DFT results

crystal, symmetry, system, method, remark, result
Cs2TiTeO6, Fm-3m, -, DFT-r2SCAN, doubtful: two programs disagree under PBEsol, index of refraction n for 589 nm light 3.030; index of refraction n for 193 nm light 2.360; k (193 nm) 0.870
B5N3As2, Imm2, in the unit cell of B5N3P2, mBEEF, doubtful, index of refraction n for 589 nm light 2.649
RuAl, P4/mmm, -, DFT-PBEsol, doubtful: two programs disagree under PBEsol, index of refraction n for 589 nm light 1.556; index of refraction n for 193 nm light 2.803
B5N3Sb2, Imm2, -, DFT-r2SCAN, doubtful, index of refraction n for 589 nm light 1.331